DFT results

Crystal & System & Method & Remark & (0/-1) charge transition level above the VBM of amorphous In$_2$O$_3$ [eV] \\
\hline
interstitial H atom in the vicinity of the a-HfO$_2$/a-In$_2$O$_3$ interface & amorphous HfO$_2$ layer, 3.4 Å away from interface 1, bonded to 1 oxygen when the charge is +1 and to 2 hafnium when it is -1 & TASK & one site in one model; a metastable level in HSE06; not converged with the cell's size; its depth differs with its charge; the same calculation in HSE06 missed its lab check & 0.22 \\